First-principles data

r²SCAN + SOC run on rhombohedral SrCa2(PO4)2 [R-3m], holes finished: highest power factor over relaxation time (300 K) = 18 ×10¹⁰ W/(m K² s), highest power factor over relaxation time (600 K) = 31 ×10¹⁰ W/(m K² s), highest power factor over relaxation time (900 K) = 33 ×10¹⁰ W/(m K² s)
r²SCAN + SOC run on CuIrSiS4 [Imma], electrons finished: highest power factor over relaxation time (300 K) = 14 ×10¹⁰ W/(m K² s), highest power factor over relaxation time (600 K) = 43 ×10¹⁰ W/(m K² s), highest power factor over relaxation time (900 K) = 69 ×10¹⁰ W/(m K² s)